| Crystal | Space group | Functional | Result |
|---|---|---|---|
| triclinic Rb2CuInI6 | #1 | r2SCAN+rVV10 | ΔEf -0.9 eV/atom |
| YCuSe2 | P21/c | HSEsol | net magnetic moment μ 0.0 μB per atom |